First-principles data

1. SnSi2O6 (C2), -2.4% biaxial strain in the (001) plane, other dimensions held: PBEsol computed minimum direct band gap 3.531 eV
2. WS2 (P63/mmc), +2.4% uniaxial strain along [11-20]: GW (G0W0@PBE) computed energy band gap 1.32 eV [lab value: unstrained WS2 (2H, P63/mmc): band gap 1.35 eV (bulk)]